DFT results

crystal  system  functional  remark  core-level Ga 2p3/2 binding-energy shift (relative to the substrate's own line) [eV]
clean amorphous InGaZnO₄  surface Ga atom (bonded to 3 O, and to F of the adsorbate; 1.1 Å below the adsorbate-free surface's top heavy atom) beside intact adsorbed MoF6, adsorption density 0.86 nm⁻²  HSE06 ΔSCF on r2SCAN+rVV10 geometries  its lab check passed, but had no case like this; one small patch, and a learned potential made the glass; partly dissociated, with a bond stretched by over 18%; a bond of the surface opens  1.07